DFT (r2SCAN) gives orthorhombic BaB$_2$Se$_6$ [Cmce, no. 64] a field gradient Vzz (Ba) of -7.36 ×10²¹ V/m², a field gradient's asymmetry (Ba) of 0.28, a quadrupole coupling size (Ba) of 42.0 MHz, a highest NQR line (Ba) of 21.3 MHz, a field gradient Vzz (B) of 0.143 ×10²¹ V/m² and a field gradient's asymmetry (B) of 0.96.
r2SCAN+rVV10 gives orthorhombic CICl$_2$F$_3$ [Cmce, no. 64] a field gradient Vzz (C) of -1.75 ×10²¹ V/m², a field gradient's asymmetry (C) of 0.01, a field gradient Vzz (I) of -148 ×10²¹ V/m², a field gradient's asymmetry (I) of 0.52, a quadrupole coupling size (I) of 2459 MHz and a highest NQR line (I) of 704 MHz.
DFT (r2SCAN) predicts that AgAuZn [P-6m2] has a unscreened plasma energy of free electrons of 8.59 eV, a least unscreened plasma energy over polarisations of 7.98 eV, an interband onset of 0.39 eV, a plasmonic quality −ε1/ε2 at 633 nm of 1.4, a sunlight absorbed by an opaque piece of 19 % and a daylight through a 10 nm film of 32 %.
r2SCAN+rVV10 predicts that trigonal Rb$_2$PtHgH$_6$ [P$\bar{3}$m1, no. 164] has a distance to the next valence band of 0.62 eV.
r2SCAN+U predicts that rhombohedral Cu$_3$Mo$_4$O$_{12}$ [R$\bar{3}$, no. 148] has a site moments (Cu) of -0.52 μB.
DFT (r2SCAN) predicts that Ta3Nb4Au2 [C2/m] has a reflectance (450 nm) of 55 %, a reflectance (550 nm) of 59 %, a reflectance (633 nm) of 62 % and a reflectance (650 nm) of 63 %.
DFT (r2SCAN) gives tetragonal Sr$_5$Cu$_3$ [I4/mcm, no. 140] an interband ε2 (0.5 eV) of 68, an interband ε2 (0.75 eV) of 51, an interband ε2 (1 eV) of 37, an interband ε2 (1.25 eV) of 21, an interband ε2 (1.5 eV) of 15 and an interband ε2 (2 eV) of 7.9.
DFT (r2SCAN) predicts that tetragonal V$_2$CoGa [P4/mmm, no. 123] has a mean interband ε2 from 800 to 2500 nm of 40.